Simulation summary

Formula; Space group; Method; Result
KTaO2(OH)2; Ama2; GW (G₀W₀@r2SCAN); calculated band gap 5.29 eV
HgIBr; Pmmn; an optimally tuned hybrid (PBE-based); "tuned share of exact exchange at short range 39.8 %; spread of the Wannier function that it's tuned on 2.38 Å²"
AgTaOCl4; C2/m; r2SCAN+rVV10; net moment 0.00 μB/atom
half-Heusler MgAuSn; F-43m; phonons alone in PBEsol, at 300 K; mean free path of electrons at 300 K 17.0 nm
SbOBr; C2/c; r2SCAN+D4; energy of formation -1.11 eV/atom
KMnSe2; I-4m2; r2SCAN, from the Fermi surface; mean plasma frequency 2.41 eV
KBaAu2; Fm-3m; DFT-PBEsol; volume 29.2 Å³/atom
β-Hg(IO3)2; -; DFT-r2SCAN; energy of formation -0.32 eV/atom